Calculations on BaGeIrO6 (space group P312) with DFT (PBEsol) (remark: not the ground state; doubtful) yield a volume per atom of 14.4 A^3/atom. With r2SCAN meta-GGA, we obtain for indium(I) sulfide (space group Cmcm) (-4.5% (001) biaxial strain) a volume per atom of 22.8 A^3/atom. With SCAN+rVV10, we obtain for Li4PbSb2 (space group R-3m) (remark: doubtful: the cell isn't fully relaxed) a volume per atom of 22.1 A^3/atom. Calculations on lanthanum(III) selenide (space group C2/m) with r2SCAN meta-GGA yield a volume per atom of 34.9 A^3/atom. Calculations on Cs2Sb2Sn (space group Ibam) with HSE06 hybrid DFT yield a volume per atom of 48.1 A^3/atom. Calculations on AlCoLiV (space group F-43m) with B1WC yield a volume per atom of 11.4 A^3/atom. With PET-OMat-S (machine-learned potential), we obtain for YSc2AlN4 (space group Cmmm) a volume per atom of 11.6 A^3/atom. With mBEEF, we obtain for Si2Sn (space group Imma) a volume per atom of 24.1 A^3/atom.